Task: estimate the HSE06 (partly with r2SCAN force constants) + T-matrix and Boltzmann transport result for B on C's site in 4H-SiC [P63mc] (4H polytype, quasi-cubic (k) C site, neutral, 1 unpaired electron, 1e20 defects/cm³, averaged over directions) (remark: the same calculation in r2SCAN missed its lab check; leaves out scattering by the defect's spin or reorientation; rough, as its electronic state depends on the k-points; the force constants are rough).
Answer: lattice thermal conductivity suppression (1 − κ_L/κ_L,0) at room temperature 62 % and Δ(1/κ) at room temperature 3.5 m K/kW